First-principles data

Task: estimate the B2GP-PLYP-D3(BJ)//ωB97X-D3(BJ) result for the splitting of a free BCl2(O2CH) molecule into neutral BCl(O2CH) and Cl fragments (remark: not checked against measurements).
Answer: BDE at 0 K 4.38 eV

Q: What does B3LYP-D4/C-PCM give for the sixth transition state in the aqueous cleavage of the Si-N bond of Si(NH2)3-NHSi(NH2)3 (a cluster model of silicon nitride) by HF with H3O⁺ (3 further explicit waters, etchant at 1 mol/L, its parts already together, associative path; at this point: H transfer)?
A: The length of the Si–N bond to the leaving group is 1.890 Å and the imaginary frequency (absolute value) is 871 1/cm.

Q: What does RPBE on r2SCAN geometries give for the (111) planar fault of intrinsic type in a random face-centered cubic Ag0.917Sn0.083 alloy (no solute redistribution) (remark: the same calculation in r2SCAN missed its lab check)?
A: The SFE is 1.4 mJ/m².

Task: estimate the DFT-r2SCAN result for Mn impurity at the (10-13) symmetric tilt boundary with [1-210] tilt axis in hexagonal close-packed Ru (area per solute atom of 0.67 nm²) (remark: not checked against measurements; the host has moments that may be an artifact).
Answer: surface binding energy of the solute relative to a substitutional site in bulk Ru, negative for binding, at the most stable site on either fracture surface -1.01 eV

Q: What does ωB97X-D3(BJ) give for gaseous TeS⁻ (doublet, anion of: tellurium monosulfide)?
A: The Hirshfeld partial charge on tellurium is -0.46 e, the Hirshfeld partial charge on sulfur is -0.54 e, the Hirshfeld N_α − N_β for the Te atom is 0.58 and the Hirshfeld N_α − N_β for the S atom is 0.42.

Task: estimate the ωB97M-V//ωB97X-D3(BJ) result for the formation of the CBr2⁺/I⁻ ion pair in electron collisions with free CBr2I molecules (remark: not checked against measurements).
Answer: thermochemical threshold at 0 K 7.52 eV

Q: What does transition-state theory on r2SCAN+rVV10 give for the reaction OH* + imidazole → N2C3H3* + H2O on amorphous SiO2 with 4.1 OH per nm² (1.45 nm² cell, gas at 10 Pa) (remark: this method missed its lab check on sticking probabilities; one patch of a glass that a learned potential made; the adsorbed and transition states count from slightly different forms of the surface; the reference surface relaxed to a lower form; the slab has a lower form)?
A: The log10(r_net / s⁻¹) per site at 150 °C, competing reactions neglected is -12.3, the log10(r_net / s⁻¹) per site at 250 °C, competing reactions neglected is -8.7, the log10(r_net / s⁻¹) per site at 350 °C, competing reactions neglected is -7.5 and the log10(r_net / s⁻¹) per site at 450 °C, competing reactions neglected is -6.6.

Q: What does TASK give for a regular Si-Si bond with added NH near the interface of nitrided SiO2 on Si(001) (d_int = 1.2 Å (in Si, from interface #1)) (remark: one site in one model; one charge is only metastable; a lower structure may be missing; the same calculation in HSE06 missed its lab check)?
A: The E_t − E_v (0/-1), Si is 3.73 eV and the E_t − E_v (0/-2), Si is 2.25 eV.

Q: What does r2SCAN+rVV10 give for Mo (single atom) / free-standing pristine 1L 1H-MoTe2 (remark: not checked against measurements; a trap on the path costs more to leave; assumes that the spin changes freely)?
A: The penetration barrier through the sheet from the landing site is 1.07 eV.

Task: estimate the DFT-PBEsol result for the step along [011] on the Al-terminated (100) surface of nickel monoaluminide (Pm-3m, no. 221) (step of single-layer height, not reconstructed, (3 -1 1) vicinal model, terrace width = 6.1 Å, energetically preferred edge termination (PBEsol, midpoint chemical potentials), lowest edge coordination number 7 at Al, step excess ΔN_Al = −1 per period with respect to bulk and terraces, reported for the Al site of coordination number 7 (r_cut = 2.98 Å)).
Answer: outward relaxation perpendicular to the vicinal surface relative to the bulk-terminated position -0.11 Å and average bond length change relative to bulk -2.3 %

Q: What does r2SCAN + Landauer transport give for the Σ5 (001) twist grain boundary in fluorite NiSi2 (remark: this method missed its lab check on pure metals' clean boundaries; a lower structure may exist; may not be converged)?
A: The RA is 4.17 fΩ m², the average electron reflection coefficient is 68.0 % and the Landauer conductance per unit cross-sectional area is 0.1629 ×10¹⁵ S/m².

Task: estimate the DFT (LDA) result for Pca2₁ HfO2 with 18.8% Al on cation sites, compensated by vacancies on 4.69% of O sites (stress-free, Hf26Al6O61 SQS supercell, one configuration) (remark: the polar phase is strongly distorted).
Answer: direction-averaged clamped-strain static permittivity 25.5, static relative permittivity ε_r along the long axis a at constant strain 18.8, strain-clamped static dielectric constant ε_bb 24.8 and κ along the polar axis c (static, fixed strain) 32.7